DFT results

r²SCAN+rVV10 predicts that an unsupported (110) nanosheet comprising 8 cationic layers of m-Hf0.5Zr0.5O2 (P21/c) (Hf and Zr in alternate planes, with 1 × (O replaced by 2 F) on each face per 38 Å² cell) (remark: not checked against measurements) has a diagonal component of the surface stress tensor along the 5.27 Å cell edge (tension positive) of -0.74 N/m, a surface stress ⊥ 5.27 Å cell edge (+ tensile, − compressive) of 0.90 N/m and an absolute off-diagonal component of the surface stress tensor, with one axis along the 5.27 Å cell edge of 0.33 N/m. r²SCAN+rVV10 gives a free-standing (011) film of 8 cation layers cut from polar orthorhombic (Pca21) ZrO2 (polar axis c, with 1 × (F⁻ added on the positive face and O replaced by F on the negative face) per 38 Å² cell) (remark: not checked against measurements) a diagonal component of the surface stress tensor along the 5.27 Å cell edge (tension positive) of -0.18 N/m, a surface stress ⊥ 5.27 Å cell edge (+ tensile, − compressive) of 3.62 N/m and an absolute off-diagonal component of the surface stress tensor, with one axis along the 5.27 Å cell edge of 0.01 N/m.